WSSe [P3m1], under uniaxial strain of -0.75% in the [112̄0] direction
functional: PET-MAD-S 1.6+D3(BJ) (machine-learned potential)
volume: 19.2 Å³/atom

MoRuPt₄Si₆ [Pm]
functional: PBEsol
volume: 14.4 Å³/atom

Cu6InSn [P4/mmm]
functional: revPBE
volume: 15.1 Å³/atom

In₃P₂Sb [P3m1]
functional: PBE
volume: 29.7 Å³/atom

InGaSe2 [I222], -0.75% biaxial strain in the (001) plane
functional: r2SCAN
volume: 25.9 Å³/atom

PbAl₂SnO₆ [R32]
functional: MACE-MPA-0 (machine-learned potential)
volume: 11.1 Å³/atom

CuMg₄As₃ [P6̄m2]
functional: PET-OMAD-S (machine-learned potential)
volume: 21.1 Å³/atom

CuPt-ordered InAs₀.₅Sb₀.₅
functional: LDA
volume: 30.7 Å³/atom